Computed values

[PET-OMat-S+D3(BJ) (machine-learned potential)] ordered GaSe₀.₅S₀.₅ (Cm, No. 8), uniaxial strain ∥ [100]: -3% (remark: doubtful: it relaxed to a cell whose proportions differ from the given one's by over 8%): ΔE vs. the undeformed cell = 3.843 meV atom⁻¹, longitudinal stress in uniaxial tension (+) or compression (−) = -1.662 GPa